{"formula": "hexagonal silver chloride", "sg": "#194", "xc": "r²SCAN", "density [g/cm³]": 4.70, "energy above competing phases [meV/atom]": 38, "cohesive energy [eV/atom]": 2.69, "measured": "AgCl (Fm-3m): density = 5.56 g/cm³ (single crystal, 293 K), cohesive energy = 127 kcal/mol, or 2.75 eV per atom"}
{"formula": "monoclinic Sr₂PaP₃", "sg": "#12", "xc": "r2SCAN, of the electrons alone, at long wavelengths", "refractive index": 3.189, "birefringence": 0.179}
{"formula": "orthorhombic Hf₂BeSi", "sg": "#38", "case": "(100) slab", "xc": "r²SCAN", "surface energy [J/m2]": 2.46}
{"formula": "Li4Bi3", "sg": "Pmmm", "xc": "r²SCAN", "width of the hyperbolic range of photon energy [eV]": 0.99, "chroma C*": 5, "lightness L*": 80, "redness a*": 5, "yellowness b*": -3, "least plasma energy over polarisations [eV]": 3.24}
{"formula": "trirutile magnesium tantalate", "xc": "r²SCAN", "density [g/cm³]": 7.82, "cohesive energy [eV/atom]": 6.96}
{"formula": "monoclinic Cs₂WOF₆", "sg": "#9", "case": "(10-1) slab", "xc": "r²SCAN", "surface energy [J/m2]": 0.11}
{"formula": "monoclinic LaInBi₂", "sg": "#11", "xc": "r²SCAN", "volume [Å³/atom]": 31.8}
{"formula": "tetragonal Ag₂CuTaTe₄", "sg": "#111", "xc": "r²SCAN", "density [g/cm³]": 6.51, "energy above competing phases [meV/atom]": -6, "cohesive energy [eV/atom]": 3.63}
{"formula": "tetragonal Ta₃Os", "sg": "#123", "xc": "GGA-PBEsol", "formation energy [eV/atom]": -0.26}
{"formula": "WSi2O6", "sg": "C2/c", "xc": "Boltzmann equation in r2SCAN+U", "share of the lattice thermal conductivity that is tunnelling between modes at 300 K by the Boltzmann equation in r2SCAN+U [%]": 7.00, "mean width of the phonons, as a share of their frequency, at 300 K by the Boltzmann equation in r2SCAN+U [%]": 1.80}
{"formula": "hexagonal PdPo", "sg": "#194", "xc": "r2SCAN, quasi-harmonic to first order", "mean linear thermal expansion at 300 K by r2SCAN [10⁻⁶/K]": 14.1, "mean linear thermal expansion from 300 to 1000 K by r2SCAN [10⁻⁶/K]": 14.4, "mean Grüneisen parameter at 300 K by r2SCAN": 2.29, "thermal pressure coefficient at 300 K by r2SCAN [MPa/K]": 4.01}
{"formula": "AlRhO3", "sg": "R3m", "case": "temperature: 300", "xc": "Boltzmann equation in r2SCAN", "mean lattice thermal conductivity at 300 K by the Boltzmann equation in r2SCAN [W/(m K)]": 90.47, "lattice thermal conductivity in r2SCAN at 300 K in the worst direction [W/(m K)]": 47.5, "ratio of the best direction's lattice thermal conductivity to the worst's at 300 K by the Boltzmann equation in r2SCAN": 2.35, "mean width of the phonons, as a share of their frequency, at 300 K by the Boltzmann equation in r2SCAN [%]": 0.41, "share of the lattice thermal conductivity that is tunnelling between modes at 300 K by the Boltzmann equation in r2SCAN [%]": 0.21}
{"formula": "monoclinic SiAs₂S₄", "sg": "#5", "xc": "r2SCAN+rVV10", "shear modulus [GPa]": 9, "Young's modulus [GPa]": 23}
{"formula": "ZrSn2O6", "sg": "Pmn21", "xc": "r²SCAN", "volume [Å³/atom]": 12.4}
{"formula": "rhombohedral Ni₃GeO₈", "sg": "#166", "case": "(10-11) slab, no spin", "xc": "r²SCAN", "remark": "may be polar", "surface energy [J/m2]": 2.06}
{"formula": "BaYCu11O8", "sg": "P2221", "xc": "r2SCAN+U", "computed band gap [eV]": 1.67}
{"formula": "triclinic GeNbCl₅F₃", "sg": "#2", "xc": "HSE06", "computed least direct gap [eV]": 2.94}
{"formula": "K3NaGa4O8", "sg": "P21/c", "xc": "r²SCAN", "magnetic moment [μB/atom]": 0.00}
{"formula": "orthorhombic V₃MoN₄", "sg": "#42", "xc": "r²SCAN", "plasma energy in r2SCAN [eV]": 3.44, "resistivity at 300 K of a square wire 8 nm wide in r2SCAN [μΩ cm]": 14.3, "phonon-limited resistivity at 77 K by Ziman's formula [μΩ cm]": 0.29, "Drude lifetime of the electrons at 300 K in r2SCAN [fs]": 37.2, "rise of the phonon-limited resistivity with temperature at 300 K in r2SCAN [% per K]": 0.518, "ratio of the highest to the lowest resistivity by direction in r2SCAN": 1.47}
{"formula": "MgHfTe2IBr", "sg": "P3m1", "xc": "r2SCAN+D4", "remark": "without spin-orbit coupling", "computed band gap [eV]": 0.06}
{"formula": "tetragonal InSb₃O₆", "sg": "#121", "case": "(112) slab", "xc": "r2SCAN+rVV10", "surface energy [J/m2]": 0.63}
{"formula": "trigonal molybdenum diselenide", "sg": "#157", "xc": "r2SCAN+rVV10", "volume [Å³/atom]": 21.2}
{"formula": "rhombohedral ordered CuGa₀.₄Al₀.₆O₂", "sg": "#166", "xc": "r²SCAN", "formation energy [eV/atom]": -1.97}
{"formula": "cubic CuAl₂S₄", "sg": "#227", "xc": "r2SCAN, for the best-conducting or the mean polarisation", "energy of the lowest plasmon for the best-conducting or the mean polarisation [eV]": 1.69}